Computed values

Calculations on ThRh2 (P63/mmc) with DFT (r2SCAN) yield an electrical resistivity at 300 K of 50.0 micro-ohm cm.
With DFT (r2SCAN), we obtain for tetragonal LaZr₂Pd₉ (P4/mmm) an electrical resistivity at 300 K of 6.8 micro-ohm cm.
Calculations on orthorhombic Fe₃Pt₅ (Cmmm) with DFT (PBEsol) yield an electrical resistivity at 300 K of 36.0 micro-ohm cm.
With DFT (r2SCAN), we obtain for rock-salt SnAs (Fm-3m) an electrical resistivity at 300 K of 9.4 micro-ohm cm. When it is measured, the resistivity is 50 μΩ cm (298 K).
With DFT (PBEsol), we obtain for tetragonal HfFe₄Al₈ (I4/mmm) an electrical resistivity at 300 K of 20.0 micro-ohm cm.
With PBEsol with spin–orbit coupling, we obtain for tetragonal LaIrGe₃ (I4mm) an electrical resistivity at 300 K of 27.0 micro-ohm cm.
With DFT (r2SCAN), we obtain for tetragonal YNi₂GaSi (P4/nmm) an electrical resistivity at 300 K of 22.0 micro-ohm cm.
Calculations on alpha-Mg with DFT (r2SCAN) yield an electrical resistivity at 300 K of 4.1 micro-ohm cm. When Mg (P63/mmc) is measured, the resistivity is 4.5 μΩ cm (298 K, 99.8% Mg).
Calculations on TiCoPtZn (F-43m) with DFT (PBEsol) yield an electrical resistivity at 300 K of 38.0 micro-ohm cm.
With DFT (PBEsol), we obtain for orthorhombic NiPt₃ (Cmmm) an electrical resistivity at 300 K of 7.2 micro-ohm cm.
With DFT (PBEsol), we obtain for VPd3 (Pm-3m) an electrical resistivity at 300 K of 34.0 micro-ohm cm.
With DFT (r2SCAN), we obtain for Y3MgIn2 (Cmmm) an electrical resistivity at 300 K of 33.0 micro-ohm cm.